HSE06-D3(BJ)//r2SCAN+rVV10 gives the etch step (*O)GeF3 + HF(g) → *OH + GeF4(g) (HF breaking the last Ge-O back bond; once the site has reacted with 2 HF; Ge in place of the reacting Si atom; the site also has a dative bond to *OH) on (101) surface of α-cristobalite SiO₂ with a single-silanol density of 4.9 nm⁻² (1.63 nm² surface cell) (remark: r2SCAN+rVV10 missed its lab check on barriers; the reference surface relaxed to a lower form; the saddle covers only part of the step) an activation barrier (from the adsorbed state) of 0.99 eV, a transition-state energy (relative to the separated reactants) of 0.49 eV and an overall barrier (largest rise from any state to a later one, desorption included) of 0.99 eV.

transition-state theory on rev-vdW-DF2//r2SCAN+rVV10 gives the reaction O-H* + Hf(NMe2)4 → O-Hf(NMe2)3* + HNMe2 (Hf(NMe2)4 = tetrakis(dimethylamido)hafnium) at a full inhibitor layer of acetylacetone (enol) (bound by Hacac + OH* → C5H7O2* + H2O; 3.3 per nm²), less one molecule per cell, on amorphous HfO2 with 6.7 OH per nm² (1.19 nm² cell, gas at 10 Pa) (remark: not checked against measurements; a surface atom is drawn up, over an unknown barrier; an unconfirmed saddle; one patch of a glass that a learned potential made; with estimated vibrations) a Arrhenius activation energy of the reaction from the adsorbed state (250 °C) of 1.36 eV, a log10 of the rate constant of the reaction from the adsorbed state in s⁻¹ (250 °C) of -4.3, a log10 of the reverse rate constant in s⁻¹ (250 °C) of 5.9 and a log10 of the reaction probability per collision (250 °C) of -18.5.

r2SCAN+rVV10 predicts that zinc blende GaN with Er on 16.7% of the cation sites (stress-free, one quasi-random Ga40Er8N48 cell) has an effective coordination number of Ga of 4.0, a mean bond length of Ga of 1.959 Å, an effective coordination number of Er of 4.0, a mean bond length of Er of 2.188 Å, an effective coordination number of N of 3.8 and a mean bond length of N of 1.979 Å.

harmonic transition-state theory on rev-vdW-DF2 predicts that the elementary step *TiI₄ → *TiI₃ + *I on the Si/Ti-terminated (131) facet of TiSi₂ (C54 structure, a < b < c) (remark: this method missed its lab check on barriers; the saddle has no imaginary mode on a rigid slab; it probably has a faster way to split) has a log10 of the forward rate constant in s⁻¹ (200 °C) of 12.2, a log10 of the forward rate constant in s⁻¹ (300 °C) of 12.2, a log10 of the forward rate constant in s⁻¹ (400 °C) of 12.3, a log10 of the backward rate constant in s⁻¹ (300 °C, per site at unit coverages) of 6.9 and a log10 of the reaction probability per collision from the gas (300 °C) of 0.0.